First-principles data

NaNO2 (Imm2), neutral Na interstitial, 32-atom cell, from the pure elements; PBEsol; formation energy E_f: 0.01 eV
triclinic ordered Sb2Se1.5Te1.5 (#1), point defect O_i^{0}, pure-element reservoirs, 30-atom supercell; PBE; formation energy E_f: -0.89 eV
TiSnS3Se (P3m1), neutral Sn interstitial, 24-atom cell, from the pure elements; PBEsol (remark: doubtful: it includes the strain energy of another functional's geometry); formation energy E_f: 0.41 eV
Ti3GeO8 (Cm), neutral O vacancy (site 4 of 8), 36-atom cell, from the pure elements; PBEsol; formation energy E_f: 4.18 eV
rhombohedral ordered Hf0.5Zr0.5C (#166), point defect Zr_Hf^{0}, pure-element reservoirs, 28-atom supercell; r2SCAN; formation energy E_f: 0.16 eV
tetragonal NbW2CrP2 (#99), point defect W_Nb^{0}, pure-element reservoirs, 24-atom supercell; PBE; formation energy E_f: 0.70 eV
orthorhombic Hf7TiC4N4 (#25), point defect N_i^{0}, pure-element reservoirs, 32-atom supercell; MACE-MPA-0 (machine-learned potential); formation energy E_f: 2.26 eV
MoVS3Te (P3m1), neutral Te-on-S antisite (site 3 of 3), 24-atom cell, from the pure elements; PBE+D3(BJ); formation energy E_f: 0.97 eV